DFT results

When CoMg (Fd3̄m, #227) is calculated with r2SCAN meta-GGA, the formation energy is 0.0 eV/atom.